crystal & symmetry & theory & remark & net moment [μB per atom] \\
\hline
Y6Cu16Al7 & No. 225 & r2SCAN meta-GGA & the magnetic order is undecided & 0.0 \\
Lu4BiSb3 & No. 221 & r2SCAN meta-GGA & - & 0.0 \\
Cu10MnPd(PO4)4 & No. 1 & r2SCAN meta-GGA & - & 0.0 \\
Sr16HgHf7O32 & P2/m & r2SCAN meta-GGA & - & 0.0 \\